{"formula": "wurtzite AlN", "case": "Si_N, lowest-energy configuration for each charge state", "xc": "DFT-r2SCAN", "remark": "not checked against measurements", "V_rel (q = 0) [Å3]": 18.2, "biaxial strain coefficient of the formation energy, (001) plane, tensile strain positive, charge state q = 0 [meV/%]": -342, "lowest slope of formation energy vs. tensile strain among defect orientations, uniaxial stress along [100], charge 0 [meV/%]": -158, "dE_f/dε for uniaxial stress ∥ [100] (ε > 0 in tension, q = 0, max. over orientations) [meV/%]": -104}
{"formula": "monoclinic HfO2", "case": "Si_Hf, lowest-energy configuration for each charge state", "xc": "DD-r2SCAN", "remark": "not checked against measurements", "V_rel (q = 0) [Å3]": 0.8, "biaxial strain coefficient of the formation energy, (001) plane, tensile strain positive, charge state q = 0 [meV/%]": 100, "strain coefficient of the formation energy for uniaxial stress along [100], tension positive, charge state q = 0 [meV/%]": -44}
{"formula": "diamond cubic Si", "case": "Zn_i, ground-state configuration along the migration path", "xc": "DFT-HSE06", "remark": "the same calculation in r2SCAN missed its lab check", "ΔV_rel (q = +2, EF = EV) [Å3]": 11.1, "relaxation volume for q = +2, EF at the CBM [Å3]": 5.4}
{"formula": "4H-SiC", "sg": "P63mc", "case": "Fe on Si's site, in its lowest form at each charge", "xc": "DFT-r2SCAN", "remark": "the spin is unsure; not checked against measurements", "ΔV_rel (q = +1, EF = EV) [Å3]": 1.7, "relaxation volume for q = +1, EF at the CBM [Å3]": 2.0, "slope of defect formation energy vs. (001) biaxial tensile strain, charge state +1, Fermi level at VBM [meV/%]": -11, "formation energy strain slope, uniaxial tension ∥ [100], q = +1, EF − E_VBM = 0 [meV/%]": -4}
{"formula": "hexagonal GaN", "case": "B_Ga-H_i associate, lowest-energy configuration for each charge state", "xc": "DFT-r2SCAN", "remark": "not checked against measurements", "ΔV_rel (q = +1, EF = EV) [Å3]": -4.4, "relaxation volume for q = +1, EF at the CBM [Å3]": 1.4, "slope of defect formation energy vs. (001) biaxial tensile strain, charge state +1, Fermi level at VBM [meV/%]": -1, "strain derivative of the defect formation energy for uniaxial stress along [100] (tensile strain positive), charge state +1, EF at the VBM, minimum over defect orientations [meV/%]": -41, "upper limit over orientations of the formation energy vs. tensile strain slope, uniaxial stress along [100], charge +1, Fermi energy at the valence band edge [meV/%]": 82}